DFT results

At the r2SCAN+rVV10 level, rhombohedral SrSn2As2(0001) on hexagonal Nb4AlC3(0001) shows a work of interfacial separation of 1.83 J m-2, a minimum distance across the interface d_min of 2.74 Å and a contact potential across the interface of -0.93 eV. According to r2SCAN+rVV10, triclinic HfZrO4(101) [baddeleyite (-101)] on orthorhombic AlInN2(110) [wurtzite (10-10)] has a work of interfacial separation of 2.18 J m-2, a minimum distance across the interface d_min of 1.84 Å and an interfacial dipole shift of -0.08 eV.